Computed values

We ran DFT (r2SCAN) on monoclinic IrPt3Si2 in Cm, no. 8 and found that its mean distance from the Ir site to its 4 nearest neighbours is 2.430 Å.